Computed values

crystal, space group, case, theory, remark, formation energy [eV atom⁻¹]
Cd4STe3, Pmn21, -, PET-OMat-S (machine-learned potential), -, -0.5
Pb3Sn2SeTe4, I4/mmm, -, BEEF-vdW, doubtful: it includes the strain energy of another functional's geometry, -0.4
ordered ZrS1.75Se0.25, Cm, "2D form, layer number N = 1", r²SCAN, doubtful: it includes the strain energy of another functional's geometry, -1.8
SrCaYAgSe4, P2/m, -, LDA, -, -1.6
Nb5AlSn2, I4/mcm, -, HSE, doubtful: it includes the strain energy of another functional's geometry, -0.3
Ag2HgGeSe3Te, Cm, -, MACE-MPA-0 (machine-learned potential), -, -0.2
Hf2CoAu, P2_1/m, -, SevenNet-l3i5 (machine-learned potential), -, -0.4
ThPbI5Br, Cc, -, GGA-PBEsol, -, -1.2
zircon-type LuVO4, I41/amd, -, GGA-PBEsol, -, -3.0
Au2AgAl, P4/mmm, -, r²SCAN, -, -0.2
CaLa2Ni2, Cmmm, -, LDA, doubtful: it includes the strain energy of another functional's geometry, -0.2
MoPd3Se8, R-3, -, SevenNet-l3i5 (machine-learned potential), -, -0.3